{"formula": "TiBiH", "sg": "P4/nmm", "xc": "rev-vdW-DF2", "ρ [g/cm³]": 8.47, "energy relative to competing phases [meV per atom]": 3, "DOS at the Fermi level [per eV per atom]": 0.60}
{"formula": "tetragonal BaPtGe₃", "sg": "I4mm", "xc": "r2SCAN", "ρ [g/cm³]": 8.44, "energy relative to competing phases [meV per atom]": -60, "cohesion energy [eV per atom]": 4.55, "DOS at the Fermi level [per eV per atom]": 0.31}